crystal	space group	system	theory	remark	result
the aqueous cleavage of the In-O bond of InCl2(H2O)-OIn(OH)2(H2O) (a cluster model of In2O3) by HF	-	3 further explicit waters, etchant at 1 mol/L, a path on which the metal first binds the new group	LC-ωPBE-D3(BJ)/SMD//B3LYP-D4	this method missed its lab check; the change with temperature is unreliable; the metal has fewer neighbors than in many solids, so may react far more easily than its film; the metal may hold too few waters; ωB97M-V's barriers on metals are below measured ones; forms with a further bridge, which can be much lower, were left out	log₁₀(k_TST/s⁻¹) per bond (80 °C, [etchant] = 1 M) 7.8
TiAl3	I4/mmm	D0₂₂, (001)[010] shear, other stress components relaxed	r²SCAN	-	strain perpendicular to the slip plane at a shear strain of 1.4% 0.0 %; strain perpendicular to the slip plane at a shear strain of 3.5% 0.1 %; strain perpendicular to the slip plane at a shear strain of 7% 0.4 %; strain perpendicular to the slip plane at a shear strain of 10.5% 0.9 %; strain perpendicular to the slip plane at a shear strain of 14% 1.7 %; strain perpendicular to the slip plane at a shear strain of 17.5% 2.5 %
fluorinated m-ZrO2(-111), F areal density 18.0 × 10¹⁴ cm⁻²	-	ligand transfer F* + AlCl(CH3)2 → CH3* + AlFCl(CH3), which hands CH3 to a top Zr atom (originally bonded to 5 F and 3 O; already with 2 CH3 in place of as many F), surface unit cell of 1.33 nm²	rev-vdW-DF2//r²SCAN+rVV10	r2SCAN+rVV10 missed its lab check on barriers; a higher saddle may lie on the way; a surface atom is also pulled from its site; the barrier may be largely the molecule's release from another site; the starting surface has a lower form; the surface is metastable, as it has a lower form	forward activation barrier starting from the adsorbed reactant 1.35 eV; TS energy relative to separated reactants 0.22 eV; barrier for the reverse step, starting from the adsorbed products 1.11 eV; overall activation energy with desorption included, taken as the largest climb from any state to a later one 2.11 eV
sodium at the Σ5 (310)[001] symmetric tilt grain boundary in bcc molybdenum	-	1 solute atom per 0.78 nm²	r²SCAN	this method missed its lab check	lowest segregation energy, referenced to a substitutional site in bulk Mo (negative values favour segregation) -0.68 eV
TiAlN2	I41/amd	In interstitial migration, ordered alloy	RPBE on r²SCAN geometries	not checked against measurements	migration barrier in all three dimensions 2.79 eV; transition-state solution energy of In, highest saddle, vs. elemental bulk In 14.84 eV
bare GaAs(110)	-	C atom (bonded to 3 H and N; one of 4 alike) of intact adsorbed SiMe2(NMe2)2, coverage 0.74 per nm²	HSE06 ΔSCF on r²SCAN+rVV10 geometries	not checked against measurements	C 1s core-level shift with respect to C bound to 3 H and N in gaseous bis(dimethylamino)dimethylsilane -0.11 eV
shorted FeCAP made of (001)-oriented Pca21 Hf0.5Zr0.5O2 and W(110) electrodes	-	8 cation planes thick, ordered alloy, bcc W strained to fit the film, abrupt single-domain model, polarization counted from cubic fluorite, with 1/2 O added and 1/2 H added for each outermost cation at its top interface	RPBE on r²SCAN+rVV10 geometries	not checked against measurements	difference in electron barrier height averaged over both contacts (upward minus downward polarisation) -0.18 eV
the transition state of the gas-phase protolysis Sn(CH3)(OH)3 + H2O → Sn(OH)4 + CH4	-	singlet path	ωB97X-D3(BJ)	-	imaginary-mode wavenumber (magnitude) 1448 cm-1; Hirshfeld charge of the first reactant fragment 0.04 e
uncovered (100) face of Si0.5Ge0.5, reconstructed into asymmetric dimers with primitive (2×2) periodicity	-	surface Ge atom (bonded to Si and 2 Ge, and to O of the adsorbate; 3.3 Å below the adsorbate-free surface's top heavy atom) beside reacted O2 (split into O (on Si) and O (on Ge and Si)), coverage = 0.82/nm2	PBEsol ΔSCF on r²SCAN+rVV10 geometries	one random arrangement of the alloy; a 3p hole stands in for the 3d one; other products may be lower	Ge 3d5/2 BE (vs. E_vac of the adsorbate-free surface, one-point calibration to experiment) 34.48 eV; Ge 3d5/2 binding energy shift relative to the substrate peak 0.56 eV
isolated Ti adatom on monolayer WS2 under 1.5% biaxial tensile strain	-	-	transition-state theory on HSE06//r²SCAN+rVV10 with r²SCAN+rVV10's prefactor	the same calculation in r2SCAN+rVV10 missed its lab check on barriers	single-path hopping rate in the most favourable direction at 25 °C 570000 s⁻¹; single-path hopping rate in the most favourable direction at 100 °C 1.7e+07 s⁻¹; single-path hopping rate in the most favourable direction at 250 °C 8.5e+08 s⁻¹; single-path hopping rate in the most favourable direction at 400 °C 7.4e+09 s⁻¹
isolated Ga adatom on the bare RuAl(110) surface	-	-	RPBE	the same calculation in r2SCAN+rVV10 missed its lab check on barriers	adatom migration barrier for hopping in the most favourable direction 0.437 eV; Ed (hopping, second easiest direction) 0.747 eV
bare monoclinic HfO2(-111)	-	O atom (bonded to Mo) of intact adsorbed MoOCl4, coverage 0.76 per nm²	HSE06 ΔSCF on r²SCAN+rVV10 geometries	its lab check passed, but had no case like this; less sure, as electrons probably drifted into a level that the hole pulls down	O 1s BE (vs. E_vac of the adsorbate-free surface, one-point calibration to experiment) 536.97 eV; O 1s binding energy shift relative to the substrate peak 1.48 eV
fluorine incorporated in place of oxygen in an amorphous Ga-Zn-O network (Ga-to-Zn ratio of 2 to 1)	-	3-fold O site, pre-defect distances 1.84/1.88 Å to Ga and 1.96 Å to Zn	HISS	a learned potential made the glass; not checked against measurements; one site in one model; includes a lasting rearrangement of the glass	Fermi level, counted upwards from the conduction band minimum, at which the ion takes two electrons and parts into a neutral O vacancy and a distant ion (charge +1) -0.05 eV
amorphous Na2Si2O5	-	reaction Na-O + H2 → Na-H + H-O of one molecule with one Na-O bond, at the bond with the lowest transition state found	PBE0-D3(BJ) on r²SCAN+rVV10 geometries	barely checked against measurements; a learned potential made the glass; probably about 0.2 eV too low, to judge by coupled cluster on molecules; the search is unsure in glasses with a metal; the attacked bond doesn't fully break	barrier height from the molecule's lowest-energy configuration adjacent to the bond 1.00 eV
RhCl(CO)2* + Si* → Rh(CO)2* + SiCl* step on the (100) surface of Rh	-	-	optB88-vdW//rev-vdW-DF2	the same calculation in rev-vdW-DF2 missed its lab check; a lower path, on which other bonds change too, may exist	activation energy relative to the separately adsorbed reactants 0.76 eV
4H-SiC	-	(Ti_Si + Vac_Si) complex, on a hexagonal Si lattice site and a quasi-cubic Si lattice site, respectively, total spin moment 3 μB in the -1 charge state and 2 μB in the -2 charge state	HISS	the same atoms are lower as another defect; the spin is unsure; such values missed their lab check	lattice relaxation energy in charge state -1, starting from the relaxed structure of charge state -2 0.44 eV; Huang–Rhys factor in charge state -1, starting from the geometry of charge state -2 7.9; ħΩ (charge -1, -1/-2 configuration coordinate) 49 meV; lattice relaxation energy in charge state -2, starting from the relaxed structure of charge state -1 0.39 eV; Huang–Rhys factor in charge state -2, starting from the geometry of charge state -1 7.1; ħΩ (charge -2, -1/-2 configuration coordinate) 48 meV